Relaxed structures from a DFT study of interstitial Na at the threading edge (a-type) dislocation in GaN (P63mc)

They can include metastable forms and reference structures, such as a clean host or a free molecule. Learned potentials proposed many of the starting structures, and made any amorphous part.

The defect in the dipole's cell (Ga340N340Na, charge -3), relaxed in r2SCAN:
681
Lattice="27.1054 0 -0.0001 1.511 27.6512 -0.0001 0 0 10.3674" pbc="T T T"
Ga 2.558 1.945 -0.001
Ga 9.425 1.955 -0.001
Ga 4.121 4.736 0.001
Ga 7.867 4.753 0.001
Ga 19.523 7.013 0.001
Ga 22.718 7.036 0
Ga 16.337 7.074 0
Ga 1.946 7.351 0
Ga 10.044 7.4 0
Ga 17.976 9.809 0.004
Ga 21.074 9.777 0.004
Ga 14.91 9.938 0.005
Ga 24.163 9.853 0.005
Ga 27.196 10.039 0.005
Ga 11.896 10.128 0.005
Ga 3.013 10.371 0.002
Ga 8.97 10.413 0.002
Ga 19.522 12.553 0.002
Ga 22.576 12.575 0.002
Ga 16.49 12.68 0.004
Ga 25.595 12.752 0.004
Ga 13.5 12.891 0.004
Ga 1.446 13.052 0.003
Ga 10.527 13.12 0.006
Ga 4.453 13.261 0.006
Ga 7.515 13.282 0.007
Ga 18.029 15.398 0
Ga 24.042 15.443 0
Ga 15.069 15.655 -0.001
Ga 26.99 15.759 -0.001
Ga 12.073 15.858 0.006
Ga 2.902 15.968 0.007
Ga 9.045 16.011 0.009
Ga 5.972 16.051 0.009
Ga 13.666 18.604 0.004
Ga 1.303 18.683 0.004
Ga 10.607 18.747 0.008
Ga 4.393 18.795 0.008
Ga 7.506 18.815 0.009
Ga 15.379 21.32 0.011
Ga 26.693 21.369 0.011
Ga 2.729 21.503 0.005
Ga 12.262 21.461 0.005
Ga 5.911 21.567 0.006
Ga 9.096 21.551 0.006
Ga 21.037 23.8 0.004
Ga 14.11 24.101 0
Ga 27.983 24.127 0
Ga 10.792 24.243 0.001
Ga 4.213 24.26 0.001
Ga 7.506 24.299 0.002
Ga 15.929 26.667 0
Ga 26.153 26.673 0
Ga 2.454 26.858 0
Ga 12.543 26.852 0
Ga 5.838 27.008 -0.001
Ga 9.172 27.006 -0.001
Na 21.024 21.189 0.119
N 17.978 9.816 1.949
N 21.077 9.781 1.948
N 24.17 9.86 1.948
N 27.212 10.052 1.948
N 3.036 10.375 1.93
N 8.943 10.418 1.931
N 5.989 10.65 1.908
N 19.525 12.559 1.937
N 22.574 12.581 1.937
N 16.499 12.698 1.946
N 25.586 12.769 1.943
N 13.507 12.911 1.949
N 1.439 13.063 1.942
N 10.531 13.133 1.945
N 4.44 13.29 1.937
N 7.527 13.311 1.938
N 21.037 15.287 1.907
N 18.039 15.417 1.934
N 24.031 15.46 1.933
N 15.075 15.677 1.945
N 26.982 15.775 1.942
N 12.081 15.875 1.949
N 2.892 15.985 1.945
N 9.056 16.028 1.948
N 5.972 16.065 1.948
N 19.569 18.089 1.906
N 22.491 18.108 1.903
N 16.674 18.432 1.929
N 25.382 18.491 1.926
N 13.667 18.618 1.948
N 1.303 18.693 1.946
N 18.523 21.141 1.932
N 23.529 21.165 1.932
N 19.522 1.528 1.962
N 16.192 1.588 1.964
N 22.859 1.575 1.963
N 26.253 1.733 1.963
N 12.817 1.752 1.963
N 2.561 1.92 1.966
N 9.421 1.934 1.966
N 5.995 2.098 1.973
N 17.883 4.279 1.96
N 21.164 4.266 1.96
N 24.47 4.339 1.961
N 14.59 4.374 1.962
N 0.727 4.502 1.964
N 11.247 4.541 1.964
N 4.165 4.715 1.972
N 7.823 4.734 1.973
N 19.524 7.011 1.956
N 22.732 7.034 1.956
N 16.325 7.075 1.957
N 25.952 7.148 1.957
N 13.123 7.215 1.959
N 2.091 7.365 1.956
N 9.895 7.418 1.957
N 5.212 7.799 1.957
N 6.78 7.81 1.958
N 14.906 9.952 1.952
N 11.879 10.145 1.95
N 4.393 18.8 1.952
N 7.51 18.82 1.953
N 10.612 18.756 1.952
N 15.433 21.306 1.964
N 26.637 21.35 1.963
N 2.712 21.491 1.958
N 9.102 21.543 1.958
N 12.281 21.454 1.958
N 5.909 21.557 1.958
N 21.032 23.621 1.963
N 17.478 23.887 1.964
N 24.594 23.904 1.963
N 14.109 24.073 1.961
N 27.984 24.093 1.961
N 4.212 24.234 1.962
N 10.794 24.221 1.962
N 7.507 24.279 1.962
N 19.346 26.453 1.967
N 22.72 26.453 1.967
N 15.929 26.641 1.964
N 26.153 26.642 1.964
N 2.453 26.825 1.963
N 12.545 26.824 1.964
N 5.834 26.979 1.966
N 9.177 26.979 1.966
Ga 19.89 19.917 2.458
Ga 22.168 19.935 2.458
Ga 17.849 0.665 2.59
Ga 21.194 0.665 2.59
Ga 14.469 0.827 2.592
Ga 24.589 0.825 2.592
Ga 0.892 1.009 2.594
Ga 11.082 1.011 2.593
Ga 4.31 1.182 2.591
Ga 7.679 1.183 2.591
Ga 16.219 3.434 2.592
Ga 19.521 3.374 2.591
Ga 22.83 3.42 2.592
Ga 12.883 3.59 2.592
Ga 26.184 3.568 2.592
Ga 2.482 3.757 2.596
Ga 9.5 3.774 2.596
Ga 5.995 3.974 2.598
Ga 17.91 6.12 2.594
Ga 21.135 6.105 2.594
Ga 14.688 6.215 2.594
Ga 24.372 6.176 2.594
Ga 0.526 6.333 2.593
Ga 11.452 6.377 2.593
Ga 3.816 6.531 2.596
Ga 8.178 6.553 2.596
Ga 19.52 8.849 2.597
Ga 16.404 8.915 2.598
Ga 22.649 8.87 2.597
Ga 25.755 8.981 2.599
Ga 13.325 9.054 2.6
Ga 1.699 9.185 2.602
Ga 10.293 9.244 2.602
Ga 4.611 9.551 2.597
Ga 7.379 9.568 2.596
Ga 17.981 11.65 2.597
Ga 21.057 11.612 2.594
Ga 24.13 11.692 2.596
Ga 14.944 11.795 2.599
Ga 27.153 11.893 2.598
Ga 11.947 11.994 2.598
Ga 3.008 12.194 2.599
Ga 8.973 12.237 2.6
Ga 5.989 12.404 2.6
Ga 19.514 14.383 2.587
Ga 22.573 14.404 2.587
Ga 16.495 14.535 2.595
Ga 25.586 14.604 2.594
Ga 13.522 14.762 2.596
Ga 1.441 14.896 2.596
Ga 10.528 14.965 2.599
Ga 4.449 15.094 2.601
Ga 7.507 15.116 2.602
Ga 21.037 17.088 2.559
Ga 18.049 17.247 2.577
Ga 24.022 17.29 2.575
Ga 15.121 17.529 2.589
Ga 26.946 17.617 2.588
Ga 12.105 17.715 2.598
Ga 2.87 17.81 2.599
Ga 5.956 17.887 2.6
Ga 9.048 17.853 2.6
Ga 16.93 20.252 2.599
Ga 25.134 20.305 2.598
Ga 1.156 20.518 2.599
Ga 13.818 20.452 2.599
Ga 4.326 20.63 2.598
Ga 10.672 20.589 2.598
Ga 7.503 20.652 2.598
Ga 19.112 22.897 2.581
Ga 22.952 22.918 2.581
Ga 15.733 23.124 2.588
Ga 26.347 23.163 2.588
Ga 2.58 23.32 2.591
Ga 12.415 23.287 2.591
Ga 5.87 23.393 2.593
Ga 9.138 23.381 2.593
Ga 21.032 25.529 2.593
Ga 17.587 25.715 2.591
Ga 24.485 25.729 2.591
Ga 14.195 25.904 2.592
Ga 27.897 25.921 2.593
Ga 4.174 26.074 2.592
Ga 7.506 26.124 2.591
Ga 10.83 26.063 2.592
N 17.914 6.127 4.547
N 21.128 6.114 4.547
N 14.713 6.218 4.547
N 24.347 6.184 4.546
N 0.445 6.329 4.543
N 11.536 6.368 4.544
N 3.56 6.497 4.525
N 8.44 6.517 4.525
N 19.517 8.844 4.541
N 16.405 8.906 4.542
N 22.643 8.864 4.541
N 13.342 9.042 4.542
N 25.74 8.971 4.539
N 1.662 9.169 4.537
N 10.334 9.225 4.538
N 4.54 9.54 4.508
N 7.454 9.557 4.509
N 17.969 11.632 4.536
N 21.057 11.596 4.534
N 24.14 11.675 4.534
N 14.938 11.78 4.54
N 27.159 11.88 4.538
N 11.942 11.976 4.542
N 3.006 12.19 4.53
N 8.979 12.232 4.532
N 5.99 12.369 4.52
N 19.501 14.35 4.52
N 22.588 14.372 4.519
N 16.489 14.523 4.533
N 25.595 14.594 4.532
N 13.512 14.741 4.54
N 1.45 14.883 4.535
N 10.52 14.952 4.54
N 4.457 15.077 4.535
N 7.5 15.098 4.536
N 21.039 17.011 4.476
N 18.075 17.242 4.506
N 24 17.287 4.505
N 15.134 17.51 4.536
N 26.935 17.604 4.533
N 12.108 17.701 4.544
N 2.867 17.799 4.541
N 9.045 17.841 4.544
N 5.953 17.878 4.543
N 20.241 19.858 4.491
N 21.819 19.87 4.491
N 17.099 20.239 4.547
N 24.969 20.295 4.545
N 17.846 0.692 4.556
N 21.198 0.694 4.556
N 14.47 0.851 4.555
N 24.587 0.854 4.555
N 0.888 1.036 4.557
N 11.085 1.034 4.557
N 4.313 1.213 4.561
N 7.676 1.212 4.561
N 19.52 3.393 4.552
N 22.828 3.442 4.552
N 16.22 3.454 4.553
N 12.892 3.606 4.553
N 26.174 3.589 4.553
N 2.466 3.773 4.56
N 9.517 3.787 4.56
N 5.996 4.037 4.573
N 13.874 20.443 4.552
N 28.208 20.514 4.551
N 4.309 20.628 4.55
N 7.502 20.65 4.551
N 10.687 20.584 4.551
N 19.195 22.93 4.551
N 22.873 22.951 4.55
N 15.763 23.13 4.554
N 26.318 23.172 4.553
N 2.57 23.331 4.553
N 12.425 23.293 4.554
N 5.867 23.402 4.553
N 9.139 23.387 4.554
N 21.032 25.568 4.566
N 17.596 25.735 4.558
N 24.477 25.752 4.558
N 14.199 25.922 4.556
N 27.892 25.944 4.556
N 4.175 26.096 4.556
N 7.505 26.14 4.556
N 10.829 26.082 4.557
Ga 4.885 7.714 5.092
Ga 7.111 7.729 5.092
Ga 19.521 1.545 5.18
Ga 16.189 1.607 5.181
Ga 22.86 1.598 5.181
Ga 12.82 1.769 5.183
Ga 26.248 1.755 5.183
Ga 2.556 1.941 5.183
Ga 9.427 1.951 5.183
Ga 5.995 2.13 5.18
Ga 17.884 4.288 5.182
Ga 21.162 4.277 5.182
Ga 14.595 4.383 5.181
Ga 24.463 4.353 5.181
Ga 0.708 4.51 5.179
Ga 11.266 4.544 5.178
Ga 4.12 4.735 5.184
Ga 7.868 4.752 5.185
Ga 19.523 7.013 5.184
Ga 22.718 7.036 5.184
Ga 16.337 7.074 5.184
Ga 25.908 7.147 5.183
Ga 13.169 7.208 5.182
Ga 1.944 7.352 5.184
Ga 10.045 7.401 5.184
Ga 17.976 9.81 5.188
Ga 21.074 9.777 5.187
Ga 14.913 9.943 5.188
Ga 24.163 9.854 5.189
Ga 27.193 10.045 5.189
Ga 11.898 10.13 5.189
Ga 3.012 10.374 5.186
Ga 8.97 10.414 5.186
Ga 5.99 10.573 5.175
Ga 19.52 12.552 5.187
Ga 22.579 12.573 5.187
Ga 16.498 12.695 5.188
Ga 25.587 12.768 5.187
Ga 13.502 12.896 5.189
Ga 1.444 13.056 5.188
Ga 10.528 13.122 5.19
Ga 4.452 13.263 5.19
Ga 7.515 13.284 5.191
Ga 21.038 15.269 5.184
Ga 18.054 15.429 5.182
Ga 24.018 15.474 5.181
Ga 15.078 15.664 5.187
Ga 26.982 15.767 5.186
Ga 12.079 15.861 5.191
Ga 2.897 15.971 5.191
Ga 9.047 16.012 5.193
Ga 5.97 16.053 5.193
Ga 19.65 18.098 5.167
Ga 22.414 18.117 5.168
Ga 16.728 18.409 5.191
Ga 25.332 18.472 5.191
Ga 13.694 18.602 5.191
Ga 1.277 18.68 5.191
Ga 10.619 18.746 5.193
Ga 4.382 18.795 5.192
Ga 7.507 18.815 5.193
Ga 18.844 21.096 5.187
Ga 23.217 21.12 5.184
Ga 15.553 21.287 5.179
Ga 26.522 21.335 5.179
Ga 2.671 21.493 5.186
Ga 9.111 21.547 5.188
Ga 12.322 21.451 5.187
Ga 5.898 21.563 5.188
Ga 21.032 23.678 5.189
Ga 17.518 23.884 5.189
Ga 24.555 23.905 5.189
Ga 14.132 24.079 5.185
Ga 27.96 24.104 5.185
Ga 10.802 24.234 5.185
Ga 4.204 24.251 5.185
Ga 7.506 24.294 5.185
Ga 19.342 26.482 5.179
Ga 22.724 26.484 5.179
Ga 15.937 26.658 5.184
Ga 26.145 26.664 5.184
Ga 2.447 26.849 5.184
Ga 12.55 26.844 5.184
Ga 5.836 27.003 5.183
Ga 9.174 27.001 5.183
N 19.522 1.529 7.146
N 16.191 1.589 7.147
N 22.86 1.576 7.146
N 26.252 1.733 7.147
N 12.817 1.751 7.147
N 2.561 1.919 7.149
N 9.422 1.934 7.15
N 17.883 4.28 7.144
N 21.164 4.266 7.143
N 24.47 4.34 7.144
N 14.59 4.375 7.145
N 0.727 4.502 7.147
N 11.247 4.541 7.148
N 19.525 7.012 7.139
N 22.732 7.034 7.14
N 16.325 7.076 7.141
N 25.952 7.149 7.141
N 13.123 7.215 7.142
N 2.091 7.365 7.139
N 9.895 7.418 7.14
N 5.212 7.799 7.141
N 6.78 7.81 7.141
N 17.978 9.817 7.133
N 21.077 9.782 7.131
N 24.169 9.861 7.132
N 14.906 9.953 7.135
N 11.879 10.145 7.134
N 27.211 10.053 7.131
N 3.036 10.375 7.114
N 8.943 10.418 7.115
N 5.989 10.65 7.092
N 19.525 12.562 7.122
N 22.574 12.584 7.121
N 16.5 12.7 7.127
N 25.585 12.771 7.125
N 13.507 12.911 7.133
N 1.439 13.063 7.126
N 10.532 13.133 7.129
N 4.44 13.29 7.121
N 7.527 13.312 7.122
N 21.037 15.294 7.105
N 18.041 15.424 7.111
N 24.028 15.468 7.109
N 15.075 15.678 7.129
N 26.982 15.777 7.126
N 12.082 15.875 7.132
N 2.892 15.986 7.129
N 9.056 16.028 7.132
N 5.972 16.065 7.131
N 19.571 18.102 7.062
N 22.488 18.121 7.062
N 16.678 18.429 7.123
N 25.378 18.488 7.122
N 13.67 18.617 7.132
N 1.3 18.692 7.13
N 4.392 18.8 7.135
N 7.51 18.82 7.136
N 10.614 18.756 7.135
N 18.565 21.139 7.09
N 23.489 21.163 7.088
N 15.447 21.305 7.118
N 26.624 21.349 7.116
N 2.707 21.49 7.134
N 9.103 21.543 7.139
N 12.286 21.454 7.135
N 5.908 21.557 7.138
N 14.112 24.07 7.144
N 27.981 24.09 7.144
N 4.211 24.233 7.144
N 10.795 24.22 7.145
N 7.507 24.278 7.145
N 19.344 26.457 7.149
N 22.722 26.457 7.149
N 15.931 26.64 7.148
N 26.152 26.641 7.147
N 2.452 26.824 7.146
N 12.546 26.823 7.146
N 5.834 26.979 7.149
N 9.177 26.978 7.149
N 5.995 2.097 7.156
N 4.164 4.715 7.155
N 7.823 4.734 7.156
N 21.032 23.626 7.172
N 17.485 23.881 7.152
N 24.586 23.897 7.152
Ga 21.036 17.112 7.748
Ga 21.032 25.532 7.749
Ga 17.849 0.666 7.771
Ga 21.195 0.666 7.771
Ga 14.469 0.827 7.774
Ga 24.589 0.825 7.774
Ga 0.892 1.009 7.776
Ga 11.082 1.011 7.776
Ga 4.31 1.182 7.774
Ga 7.679 1.183 7.774
Ga 16.219 3.435 7.775
Ga 19.521 3.375 7.775
Ga 22.83 3.421 7.774
Ga 12.883 3.59 7.776
Ga 26.184 3.568 7.776
Ga 2.482 3.757 7.78
Ga 9.5 3.774 7.779
Ga 5.995 3.974 7.781
Ga 17.91 6.12 7.778
Ga 21.135 6.105 7.777
Ga 14.688 6.215 7.777
Ga 24.372 6.177 7.777
Ga 0.526 6.333 7.777
Ga 11.452 6.377 7.777
Ga 3.816 6.531 7.779
Ga 8.178 6.553 7.78
Ga 19.52 8.849 7.78
Ga 16.404 8.915 7.782
Ga 22.648 8.87 7.781
Ga 25.755 8.982 7.783
Ga 13.325 9.055 7.783
Ga 1.699 9.185 7.785
Ga 10.293 9.244 7.785
Ga 4.611 9.551 7.78
Ga 7.379 9.568 7.78
Ga 21.057 11.614 7.778
Ga 17.981 11.651 7.78
Ga 24.13 11.694 7.78
Ga 14.946 11.796 7.781
Ga 27.152 11.895 7.78
Ga 11.947 11.994 7.782
Ga 3.008 12.195 7.783
Ga 8.973 12.237 7.783
Ga 5.989 12.404 7.784
Ga 19.511 14.387 7.773
Ga 22.576 14.409 7.773
Ga 16.499 14.539 7.777
Ga 25.582 14.608 7.776
Ga 13.522 14.762 7.78
Ga 1.44 14.896 7.781
Ga 10.528 14.965 7.783
Ga 4.449 15.095 7.785
Ga 7.507 15.116 7.786
Ga 18.065 17.256 7.778
Ga 24.005 17.299 7.778
Ga 15.122 17.528 7.78
Ga 26.945 17.617 7.78
Ga 12.106 17.716 7.782
Ga 2.869 17.811 7.783
Ga 5.955 17.888 7.784
Ga 9.049 17.853 7.784
Ga 19.888 19.92 7.796
Ga 22.171 19.939 7.794
Ga 16.944 20.262 7.761
Ga 25.12 20.314 7.76
Ga 1.148 20.522 7.769
Ga 13.826 20.456 7.769
Ga 4.323 20.631 7.776
Ga 10.674 20.59 7.776
Ga 7.503 20.652 7.778
Ga 19.129 22.881 7.786
Ga 22.935 22.902 7.784
Ga 15.734 23.118 7.769
Ga 26.345 23.156 7.769
Ga 2.579 23.319 7.773
Ga 12.416 23.286 7.772
Ga 5.87 23.393 7.775
Ga 9.138 23.38 7.775
Ga 17.59 25.711 7.771
Ga 24.483 25.725 7.771
Ga 14.195 25.903 7.773
Ga 27.897 25.92 7.773
Ga 4.174 26.074 7.774
Ga 7.506 26.123 7.774
Ga 10.831 26.063 7.774
N 19.531 19.787 9.644
N 22.538 19.811 9.641
N 17.842 0.703 9.739
N 21.201 0.705 9.739
N 14.467 0.858 9.738
N 24.59 0.861 9.738
N 0.891 1.043 9.739
N 11.082 1.04 9.74
N 4.314 1.217 9.744
N 7.675 1.216 9.745
N 19.52 3.396 9.736
N 22.829 3.447 9.735
N 16.219 3.457 9.736
N 12.892 3.609 9.737
N 26.175 3.592 9.736
N 2.467 3.776 9.743
N 9.516 3.789 9.744
N 17.914 6.127 9.731
N 21.128 6.114 9.731
N 14.712 6.219 9.73
N 24.347 6.185 9.73
N 0.446 6.329 9.727
N 11.536 6.368 9.727
N 3.561 6.497 9.708
N 8.44 6.517 9.709
N 19.517 8.843 9.725
N 16.405 8.905 9.726
N 22.642 8.864 9.724
N 13.34 9.039 9.725
N 25.74 8.97 9.723
N 1.664 9.166 9.72
N 10.333 9.224 9.722
N 4.541 9.539 9.692
N 7.454 9.556 9.692
N 17.97 11.63 9.72
N 21.057 11.595 9.717
N 24.138 11.673 9.719
N 14.931 11.769 9.723
N 27.166 11.869 9.72
N 11.939 11.972 9.725
N 3.009 12.187 9.713
N 8.978 12.23 9.715
N 5.991 12.367 9.703
N 19.502 14.353 9.705
N 22.587 14.374 9.705
N 16.468 14.495 9.714
N 25.616 14.566 9.713
N 13.501 14.733 9.724
N 1.46 14.876 9.719
N 10.515 14.949 9.723
N 4.461 15.073 9.718
N 7.5 15.095 9.72
N 21.038 17.061 9.67
N 18.01 17.177 9.699
N 24.063 17.221 9.699
N 15.092 17.495 9.721
N 26.975 17.589 9.719
N 12.088 17.695 9.727
N 2.886 17.793 9.724
N 9.038 17.838 9.727
N 5.958 17.875 9.726
N 16.775 20.251 9.703
N 25.29 20.311 9.702
N 13.765 20.446 9.726
N 1.209 20.517 9.724
N 4.342 20.628 9.729
N 7.501 20.649 9.731
N 10.651 20.584 9.73
N 15.723 23.147 9.741
N 26.359 23.192 9.74
N 2.587 23.34 9.737
N 12.406 23.302 9.738
N 5.872 23.405 9.737
N 9.134 23.391 9.737
N 21.033 25.619 9.73
N 17.587 25.748 9.74
N 24.487 25.766 9.738
N 14.189 25.937 9.738
N 27.902 25.96 9.737
N 4.179 26.104 9.739
N 7.505 26.144 9.739
N 10.824 26.089 9.74
N 5.996 4.039 9.756
N 19.141 22.91 9.759
N 22.928 22.935 9.758
Ga 4.885 7.713 10.276
Ga 7.111 7.729 10.276
Ga 21.038 15.298 10.35
Ga 19.579 18.103 10.342
Ga 22.481 18.126 10.34
Ga 16.688 18.405 10.348
Ga 25.369 18.469 10.346
Ga 18.424 21.06 10.34
Ga 23.632 21.093 10.34
Ga 19.521 1.549 10.364
Ga 16.186 1.613 10.365
Ga 22.864 1.605 10.365
Ga 12.818 1.773 10.366
Ga 26.25 1.76 10.366
Ga 5.996 2.132 10.364
Ga 17.883 4.29 10.366
Ga 21.162 4.278 10.366
Ga 14.594 4.385 10.364
Ga 24.464 4.354 10.364
Ga 0.709 4.511 10.362
Ga 11.265 4.545 10.362
Ga 25.908 7.146 10.366
Ga 13.168 7.207 10.366
Ga 5.991 10.572 10.359
Ga 17.495 23.9 10.365
Ga 24.58 23.923 10.365
Ga 19.327 26.501 10.364
Ga 22.74 26.505 10.364
